CdGaTaO5 [C2/c]; r2SCAN shifted to the HSE06 gap; refractive index at 589 nm at 5° to the c axis: 2.05; refractive index nb at 589 nm: 2.05; refractive index at 589 nm nearly normal to the bc plane: 2.10
SmRbO2 [R-3m, rhombohedral]; r2SCAN shifted to the HSE06 gap; real part of the refractive index at 589 nm with the electric field perpendicular to c: 1.91; nc(589 nm): 1.83
CeAgRbBr6 [P-31c, trigonal]; r2SCAN+rVV10 shifted to the HSE06 gap; real part of the refractive index at 589 nm with the electric field perpendicular to c: 2.45; nc(589 nm): 2.01
C5H4MnN2O5 [P21, monoclinic]; r2SCAN+rVV10 shifted to the HSE06 gap; refractive index nb at 589 nm: 1.59; principal refractive index at 589 nm (46° from a): 1.80; refractive index at 589 nm at 19° to the c axis: 1.90
PbTl3Cs3Cl8 [R-3m, rhombohedral]; r2SCAN+rVV10 shifted to the HSE06 gap; real part of the refractive index at 589 nm with the electric field perpendicular to c: 1.83; nc(589 nm): 1.82
C18H12Br2F4N2 [P-1, triclinic]; r2SCAN+rVV10 shifted to the HSE06 gap; principal refractive index at 589 nm (19° from a): 1.51; refractive index at 589 nm at 45° to the c axis: 1.93; refractive index at 589 nm for light polarized at 49° to b: 2.02
NpRa3O6 [C2/m, monoclinic]; r2SCAN shifted to the HSE06 gap; refractive index nb at 589 nm: 2.00; principal refractive index at 589 nm (10° from a): 2.01; refractive index at 589 nm at 44° to the c axis: 2.02
BiAc3K4O8 [R-3m, rhombohedral]; r2SCAN shifted to the HSE06 gap; real part of the refractive index at 589 nm with the electric field perpendicular to c: 2.05; nc(589 nm): 1.92
PdK6As2 [R-3m, rhombohedral]; r2SCAN+rVV10 shifted to the HSE06 gap; real part of the refractive index at 589 nm with the electric field perpendicular to c: 2.48; nc(589 nm): 2.68
C6H6NO8PrS [P-1, triclinic]; r2SCAN+rVV10 shifted to the HSE06 gap; principal refractive index at 589 nm (19° from a): 1.62; refractive index at 589 nm for light polarized at 6° to b: 1.81; refractive index at 589 nm at 20° to the c axis: 2.03
Cs2ThB2O6 [R-3m, rhombohedral]; r2SCAN shifted to the HSE06 gap; real part of the refractive index at 589 nm with the electric field perpendicular to c: 1.77; nc(589 nm): 1.68
CrAgS2 [R3m, rhombohedral]; r2SCAN shifted to the HSE06 gap; real part of the refractive index at 589 nm with the electric field perpendicular to c: 3.27; nc(589 nm): 3.36
(NH4)2FeF5·H2O [Pbcn]; r2SCAN+U+rVV10 shifted to the HSE06 gap; na(589 nm): 1.45; refractive index nb at 589 nm: 1.46; nc(589 nm): 1.49
AlNaTe2 [I-42d, tetragonal]; r2SCAN+rVV10 shifted to the HSE06 gap; real part of the refractive index at 589 nm with the electric field perpendicular to c: 2.57; nc(589 nm): 2.49
HfDy3Cs3S8 [R-3m, rhombohedral]; r2SCAN+rVV10 shifted to the HSE06 gap; real part of the refractive index at 589 nm with the electric field perpendicular to c: 2.36; nc(589 nm): 2.23
Co3Eu2O8 [C2/m, monoclinic]; r2SCAN+U shifted to the HSE06 gap; refractive index at 589 nm at 50° to the c axis: 2.51; refractive index nb at 589 nm: 2.69; principal refractive index at 589 nm (30° from a): 3.65
Pu2AgTl3Se6 [C2/m, monoclinic]; r2SCAN+rVV10 shifted to the HSE06 gap; refractive index nb at 589 nm: 2.71; index of refraction for 589 nm light polarized perpendicular to the bc-plane: 2.76; nc(589 nm): 3.23
Na4CmO4 [C2/m, monoclinic]; r2SCAN shifted to the HSE06 gap; refractive index at 589 nm at 29° to the c axis: 1.63; refractive index at 589 nm for light polarized at 17° to b: 1.83; principal refractive index at 589 nm (56° from a): 2.11
InTl2KBr6 [R-3, rhombohedral]; r2SCAN+rVV10 shifted to the HSE06 gap; real part of the refractive index at 589 nm with the electric field perpendicular to c: 2.01; nc(589 nm): 1.99
CuRb3O2 [P21/c, monoclinic]; r2SCAN shifted to the HSE06 gap; refractive index at 589 nm at 3° to the c axis: 1.81; refractive index nb at 589 nm: 1.83; refractive index at 589 nm nearly normal to the bc plane: 1.83
AgBO2 [C2/m, monoclinic]; r2SCAN shifted to the HSE06 gap; refractive index at 589 nm approximately along c*: 1.87; principal refractive index at 589 nm (9° from a): 1.88; refractive index nb at 589 nm: 1.90
CeSr3S7 [Imm2, orthorhombic]; r2SCAN+rVV10 shifted to the HSE06 gap; na(589 nm): 2.82; refractive index nb at 589 nm: 3.06; nc(589 nm): 2.99
Cr4Gd4O11 [P1, triclinic]; r2SCAN+U shifted to the HSE06 gap; refractive index at 589 nm at 3° to the c axis: 2.34; principal refractive index at 589 nm (43° from a): 2.37; refractive index at 589 nm for light polarized at 44° to b: 2.74
Au3AsS3 [R3c]; r2SCAN shifted to the HSE06 gap; real part of the refractive index at 589 nm with the electric field perpendicular to c: 3.24; nc(589 nm): 3.17